Ru-99 Moessbauer spectrometry of Ru5Ir3 (space group Pmm2, #25) was studied in r²SCAN, where its mean isomer shift against Ru metal equals -0.03 mm/s.
Ru-99 Moessbauer spectrometry of Sc4Ru3Ge (space group R-3m, #166) was studied in r²SCAN, where its mean isomer shift against Ru metal equals -0.10 mm/s.
Within r²SCAN, Ru-99 Moessbauer spectrometry of URuSb (space group P-62m, #189) is found to have a mean isomer shift against Ru metal of -0.30 mm/s.
Within r²SCAN, the 99Ru Mössbauer spectrum of ScZr4Ru5 (space group P4/mmm) is found to have a mean isomer shift against Ru metal of -0.06 mm/s.
Within r²SCAN, Ru-99 Moessbauer spectrometry of Nb2Ru5GaSi2 (space group P4/mbm, #127) is found to have a mean isomer shift against Ru metal of -0.34 mm/s.
The 99Ru Mössbauer spectrum of Sc5Ru4Sn (space group P4/mmm) was studied in r²SCAN, where its mean isomer shift against Ru metal equals -0.12 mm/s.
Within r²SCAN, Ru-99 Moessbauer spectrometry of CaLa3Ru (space group P1, #1) is found to have a mean isomer shift against Ru metal of 0.24 mm/s.
The 99Ru Mössbauer spectrum of Ru9Al3B8 (space group P-62m) was studied in r²SCAN, where its mean isomer shift against Ru metal equals -0.41 mm/s.
Ru-99 Moessbauer spectrometry of Nb5Ru6Ge (space group Immm, #71) was studied in r²SCAN, where its mean isomer shift against Ru metal equals -0.10 mm/s.
Within r²SCAN, Ru-99 Moessbauer spectrometry of VRu (space group P2/m, #10) is found to have a mean isomer shift against Ru metal of 0.09 mm/s.
Within r²SCAN, Ru-99 Moessbauer spectrometry of TaNb5Ru6 (space group Cmmm, #65) is found to have a mean isomer shift against Ru metal of 0.03 mm/s.
The 99Ru Mössbauer spectrum of TiRuAs (space group Ima2) was studied in r²SCAN, where its mean isomer shift against Ru metal equals -0.46 mm/s.